Computed values

Formula & Symmetry & System & Method & Remark & Result \\
\hline
fourth intermediate in the aqueous cleavage of the Si-N bond of Si(NH2)2(OH)-NHSiH3 (a cluster model of silicon nitride) by acid hydrolysis with H3O⁺ & - & 6 further explicit waters, etchant at 1 mol/L, associative path; at this point: adduct & B3LYP-D4/C-PCM & - & silicon–nitrogen separation along the bond to the leaving group 1.736 Å \\
interstitial hydrogen in amorphous indium gallium tin oxide (In:Ga:Sn = 4:1:1) & - & - & HISS & a learned potential made the glass; not checked against measurements & σ$_{sites}$ of the minimum single-hop proton hopping barrier to another O, q = +1 0.35 eV \\
hydroxylated anatase TiO2(001), with 4.7 terminal OH per nm² & - & O atom (in C2H7O3Ti; bonded to C and Ti) of the adsorbed product of the step O-Ti(OMe)3* + H2O → O-Ti(OH)(OMe)2* + MeOH (earlier: Ti(OMe)4 monomer binds at O-H and loses OMe as MeOH), coverage 0.78 per nm² & r2SCAN ΔSCF on r2SCAN+rVV10 geometries & its lab check passed, but had no case like this; the real surface's full reconstruction is left out; the product may have lower forms & O 1s binding energy (referenced to the vacuum level of the adsorbate-free surface, calibrated to one measured line) 536.80 eV; O 1s core-level shift with respect to the substrate line 1.15 eV; O 1s BE shift from the substrate line (initial-state part only) -0.01 eV; final-state relaxation term in BE(O 1s) − BE(substrate O 1s) 1.16 eV \\
an extra Ga atom in amorphous Zn2SiO4 & - & charge +3, Fermi level at mid-gap, mean over cells' lowest sites & DD-PBE0 on r2SCAN geometries & not checked against measurements; a learned potential made the glass & solution energy with a gas-phase Ga atom as reference -5.28 eV \\
clean Al(111) & - & N atom (bonded to 2 C and Hf; one of 2 alike) of intact adsorbed Hf(NEtMe)4, surface coverage 0.69 nm⁻² & r2SCAN on r2SCAN+rVV10 geometries & - & ground-state QTAIM charge of N -1.27 e \\
the reaction cyclo[CH(SiI3)CHCHCHCH]* → (Cp)* + SiI3* on Si-terminated ZrSi2(021) (axes c < a < b) & - & - & RPBE//rev-vdW-DF2 & - & E$_{a}$ from the adsorbed reactant 1.17 eV; transition-state energy relative to the gas-phase reactant 1.21 eV \\
Ru(10-10) with 1.1 Cl per nm² on its terrace & - & etch step *RuO3 + *Cl → RuO3Cl(g) (the Ru is an adatom, and takes Cl from the terrace), 0.92 nm² cell & RPBE//r2SCAN+rVV10 & not checked against measurements; its electronic state is in doubt; r2SCAN+rVV10's magnetism here may be an artefact; the saddle may be that of another motion & E$_{a}$ 0.49 eV; reverse activation energy from the adsorbed products 0.23 eV \\
bare monoclinic HfO2(001) & - & surface Hf atom (bonded to 5 O, and to O of the adsorbate; 0.8 Å below the adsorbate-free surface's top heavy atom; one of 2 alike) beside intact adsorbed Si(OEt)4, coverage 0.95 per nm² & HSE06 ΔSCF on r2SCAN+rVV10 geometries & its lab check passed, but had no case like this; the surface is metastable, as it has a lower form; partly dissociated, with a bond stretched by over 18%; at best metastable, as a reacted form is lower; less sure for a transition metal in a compound & Hf 4f7/2 core-level shift with respect to the substrate line 0.04 eV \\
the aqueous cleavage of the Sn-O bond of Sn(OH)3-OSn(OH)2CH3 (a cluster model of a tin-oxo resist) by OH⁻ & - & 3 further explicit waters, etchant at 1 mol/L, hydrolysis & ωB97M-V/SMD//B3LYP-D4 & this method missed its lab check; the metal has fewer neighbors than in many solids, so may react far more easily than its film; the metal may hold too few waters; ωB97M-V's barriers on metals are below measured ones; forms with a further bridge, which can be much lower, were left out & gas-phase electronic component of the free-energy barrier at 25 °C 83.9 kJ/mol; implicit solvation contribution to the free energy barrier at 25 °C -51.3 kJ/mol; vibrational zero-point term in the activation Gibbs energy at T = 25 °C 0.3 kJ/mol; −TΔS contribution to ΔG‡ at 25 °C 5.6 kJ/mol \\
amorphous In-Ga-Zn-O (In:Ga:Zn = 1:3:6) & - & O atom (neighbours Ga at 1.82 Å (which has 4 O), Zn at 2.00 Å (5 O), Zn at 2.01 Å (4 O), Zn at 2.41 Å (5 O)), defect-free, melt-quenched sample 8, broadened by 1 eV, energy scale aligned to the experimental peak of ZnO & LAK with a full core hole on r2SCAN geometries & not checked against measurements; a learned potential made the glass & O K-edge σ$_{abs}$ at peak 1 of 4 0.99 Mb; oxygen K-edge photoabsorption cross section at peak 2 of 4 0.91 Mb; photoabsorption cross-section σ at the 3rd of 4 O K-edge peaks 0.45 Mb; photoabsorption cross-section σ at O K-edge peak 4 of 4 0.42 Mb \\
2H-WSe$_{2}$ & P6$_{3}$/mmc, No. 194 & O$_\text{Se}$-V$_\text{Se}$ associate, 2H polytype, at the measured lattice, charge 0, C3v symmetry, local vibrational mode: the 2nd highest of 2, 2-fold degenerate & DFT-r2SCAN & - & harmonic vibrational frequency 493 cm⁻¹; harmonic LVM frequency with the defect's ¹⁶O replaced by ¹⁸O 466 cm⁻¹ \\
a-SiO$_{2}$ with 4.1 surface OH sites per nm² & - & loss peak (mostly the O-H stretch of OH bonded to Si) in the infrared difference spectrum (after less before, reacting groups only, field normal to the surface, 20 cm-1 line width) of the step O-H* + SiMe3Cl → O-SiMe3* + HCl, simulation cell of 1.5 nm² & r2SCAN+rVV10 & such values missed their lab check in r2SCAN+rVV10; one small patch, and a learned potential made the glass; the product may have lower forms & harmonic frequency 3849 cm⁻¹ \\
low-density a-InGaZnO$_{4}$ model with ρ = 5.53 g·cm⁻³ & - & O atom (neighbours Ga at 1.81 Å (which has 4 O), In at 2.11 Å (6 O), In at 2.34 Å (5 O); 3.36 Å from the defect) at an O vacancy (charge +2; the missing O was bonded to 1 Ga and 2 Zn; nearest metals Zn at 2.3 Å, Ga at 2.3 Å, Ga at 3.0 Å, Zn at 3.2 Å and Ga at 3.8 Å), 1 eV smearing, energy calibration from the experimental ZnO peak position & r2SCAN with half a core hole & not checked against measurements; a learned potential made the glass; includes a lasting rearrangement of the glass & O K-edge σ$_{abs}$ at peak 1 of 3 1.11 Mb; oxygen K-edge photoabsorption cross section at peak 2 of 3 0.83 Mb; photoabsorption cross-section σ at the 3rd of 3 O K-edge peaks 0.48 Mb \\
AlN (wurtzite), Mg content 8.33% and Hf content 8.33% of cation sites & - & (0001) film, -1% biaxial strain, Al$_{40}$Mg$_{4}$Hf$_{4}$N$_{48}$ SQS cell, homogeneous polarization switching via the h-BN-like structure & DFT-r2SCAN & not checked against measurements & polarization reversal barrier 401.4 meV per formula unit; energy difference between the reversed and initial states at fixed dopant positions 5.4 meV per formula unit; switched charge density along c divided by two (P$_{s}$) 129.6 μC/cm² \\
held-flat layered hexagonal AlN with 6.25% O substituting on the anion sublattice and 2.08% charge-compensating vacancies on the cation sublattice & - & clamped to the wurtzite phase's (0001) plane at +3% biaxial strain, Al47N45O3 cell & HSE06 on r2SCAN+rVV10 geometries & not checked against measurements & energy above the wurtzite film 195.2 meV per formula unit \\
rutile SnO2 & P42/mnm & C on O's site, net spin 1 μB at charge +3 and 0 μB at charge +2 & HISS + one-dimensional multiphonon theory with HSE06 coupling & it has rearranged away from the named sites; the same atoms are lower as another defect; a lower electronic state was found; the carrier changes its orbital on the way; one vibration describes it poorly; from an extrapolated curve; other routes probably dominate; such values missed their lab check badly, and real capture can be far faster & electron capture cross-section σ$_{n}$ at 300 K via direct multiphonon emission, defect charge q = +3 before capture 1.2e-15 cm² \\